Computed values

| Compound | Space group | System | Method | Remark | Result |
|---|---|---|---|---|---|
| ordered CrBr₀.₅Cl₂.₅ | - | sheet | DFT-PBEsol | doubtful: the cell and its end members may not have kept one structure | mixing energy relative to isostructural CrCl₃ and CrBr₃ sheets 1.895 meV per atom |
| orthorhombic Ge₂PtZr | Pmn2₁ | - | DFT-PBE | - | density of electronic states g(E) within roughly 0.4 eV on either side of the Fermi level 0.370 states/eV per atom |